Simulation summary

At the DFT-LDA level, A15 Nb3Ir shows a DOS within ~0.2 eV of E_F of 0.692 states/eV per atom. According to SCAN, TiNb6Pb in Amm2 has a DOS within ~0.2 eV of E_F of 1.001 states/eV per atom. According to DFT (r2SCAN), RbCu4Bi3 in P4/mmm has an E_form of 0.07 eV/atom. According to LDA+SOC, YRuPO in P4/nmm (-1% biaxial strain in the (001) plane) has a DOS within ~0.2 eV of E_F of 0.297 states/eV per atom. According to rev-vdW-DF2, SiSSe in Pmm2, #25 (remark: doubtful: it relaxed to a cell whose proportions differ from the given one's by over 8%) has an E_form of -0.50 eV/atom. At the r2SCAN+rVV10 level, HfSnS3Te in P3m1, #156 shows a cell volume per atom of 25.1 Å³ per atom. According to PET-OMAD-S (machine-learned potential), Cd7HgS7Se in R3m, #160 (uniaxial [0001] strain of -1%) has a cell volume per atom of 25.1 Å³ per atom. According to DFT (PBEsol), Mo2B in P-31m has an E_form of -0.14 eV/atom. Experimentally, Mo2B (tetragonal, I4/mcm) has a formation enthalpy of -106.8 kJ/mol.